{"formula": "ordered Mg0.5Zn0.5Se", "sg": "No. 166", "xc": "LAK", "structural energy difference relative to the R3m form [meV per atom]": 269.4}
{"formula": "moissanite-6H (silicon carbide)", "case": "initially P63mc, polymorph 1", "xc": "MEAM (force field)", "structural energy difference relative to the R3m form [meV per atom]": 0.52}
{"formula": "cubic germanium telluride", "sg": "No. 225", "xc": "r2SCAN+rVV10", "structural energy difference relative to the R3m form [meV per atom]": 25.91}
{"formula": "SiSn", "sg": "F-43m", "xc": "PET-MAD-S 1.6 (machine-learned potential)", "structural energy difference relative to the R3m form [meV per atom]": -41.32}
{"formula": "normal spinel magnesium aluminate", "xc": "rigid-ion Morse (force field)", "structural energy difference relative to the R3m form [meV per atom]": -19.25}
{"formula": "cubic perovskite strontium titanate", "xc": "GGA-PBEsol", "structural energy difference relative to the R3m form [meV per atom]": 0.19}
{"formula": "delafossite copper aluminum oxide", "sg": "No. 166", "xc": "PW91", "structural energy difference relative to the R3m form [meV per atom]": -446.5}
{"formula": "lead titanate", "sg": "No. 38", "xc": "GGA-PBEsol", "structural energy difference relative to the R3m form [meV per atom]": -0.93}
{"formula": "CuAu-ordered Ga0.5Al0.5N", "sg": "No. 115", "xc": "WC", "remark": "doubtful: it includes the strain energy of another functional's geometry", "structural energy difference relative to the R3m form [meV per atom]": -3.07}
{"formula": "boron nitride", "sg": "No. 42", "xc": "GGA-PBE", "remark": "doubtful: it includes the strain energy of another functional's geometry", "structural energy difference relative to the R3m form [meV per atom]": -0.18}
{"formula": "ordered Cd0.5Zn0.5S", "sg": "No. 115", "xc": "Stillinger-Weber (force field)", "structural energy difference relative to the R3m form [meV per atom]": -6.84}
{"formula": "PZT 50/50", "sg": "No. 123", "xc": "GGA-PBEsol", "remark": "doubtful: it includes the strain energy of another functional's geometry", "structural energy difference relative to the R3m form [meV per atom]": 34.47}
{"formula": "tetragonal barium titanate", "sg": "No. 99", "xc": "AM05+SOC", "remark": "doubtful: it includes the strain energy of another functional's geometry", "structural energy difference relative to the R3m form [meV per atom]": 2.03}
{"formula": "rhombohedral potassium niobate", "sg": "No. 160", "case": "initial space group R3c", "xc": "LDA", "remark": "doubtful: it includes the strain energy of another functional's geometry", "structural energy difference relative to the R3m form [meV per atom]": 0.10}
{"formula": "zinc-blende ZnS", "sg": "No. 216", "xc": "PW91", "remark": "doubtful: it includes the strain energy of another functional's geometry", "structural energy difference relative to the R3m form [meV per atom]": -1.63}
{"formula": "tungsten disulfide", "sg": "No. 205", "xc": "LDA", "remark": "doubtful: it includes the strain energy of another functional's geometry", "structural energy difference relative to the R3m form [meV per atom]": 654.2}
{"formula": "GeS4Sb2", "sg": "No. 166", "xc": "LDA", "remark": "doubtful: it includes the strain energy of another functional's geometry", "structural energy difference relative to the R3m form [meV per atom]": 185.4}
{"formula": "ordered CdSe0.5Te0.5", "sg": "No. 156", "xc": "r²SCAN", "remark": "doubtful: it includes the strain energy of another functional's geometry", "structural energy difference relative to the R3m form [meV per atom]": 1.52}
{"formula": "NaVS2", "sg": "P-3m1", "xc": "LDA", "remark": "doubtful: it includes the strain energy of another functional's geometry", "structural energy difference relative to the R3m form [meV per atom]": -10.81}
{"formula": "AgLiO", "sg": "No. 139", "case": "initial space group I4/mmm", "xc": "GGA-PBE", "structural energy difference relative to the R3m form [meV per atom]": -221.7}